Simulation summary

DFT-LDA run on TaNbS4 (P-3m1), 1 + 1 superlattice finished: E_form = -1.32 eV/atom
SCAN run on 3R-WS2 (remark: doubtful: it includes the strain energy of another functional's geometry) finished: E_form = -0.85 eV/atom [lab value: WS2 (hexagonal, P63/mmc): formation enthalpy = -259.4 kJ/mol (298 K)]
HSE06 hybrid DFT run on Sr2Ca4SeTe5 (C2/m, no. 12) finished: E_form = -1.91 eV/atom
mBEEF run on Ir2SiGeP2 (Pm, no. 6), 1 + 1 superlattice (remark: doubtful: the cell isn't fully relaxed) finished: E_form = -0.50 eV/atom
r2SCAN+D4 run on AlAs (P42/mnm) finished: E_form = -0.53 eV/atom [lab value: AlAs (F-43m): formation enthalpy = -120 kJ/mol]
DFT (PBEsol) run on TaNbWAl (P4/mmm), 2 + 2 superlattice finished: E_form = -0.11 eV/atom
r2SCAN meta-GGA run on TaAu4Ag (P4/mmm, no. 123) finished: E_form = -0.08 eV/atom
DFT (PBEsol) run on TiIrRh (P2/c), 2 + 2 superlattice finished: E_form = -0.71 eV/atom